DFT results

ordered CaGa1.5Al0.5 (Cm) was studied in DFT (r2SCAN), where its density of states within about 0.2 eV of the Fermi energy equals 0.291 states/eV per atom, its polarization-averaged intraband plasma energy equals 3.271 eV and its ρ × λ (directional average) equals 28.62 10⁻¹⁶ Ω m².